DFT results

We ran LDA (VWN) on Ag1 Au1 Bi2 K4 in No. 12 and found that its hole conductivity effective mass (directional harmonic mean) is 1.096 m_e.